DFT results

Compound  Symmetry  System  Theory  Remark  Formation energy [eV]
Nb<sub>5</sub>B<sub>2</sub>As  Fmmm, #69  neutral vacant B site, 32-atom cell, from the pure elements  rev-vdW-DF2  doubtful: it includes the strain energy of another functional's geometry  3.22
TiV<sub>5</sub>Sb<sub>2</sub>  P-4m2, #115  neutral vanadium-on-Ti antisite, 32-atom cell, from the pure elements  r2SCAN meta-GGA  -  0.06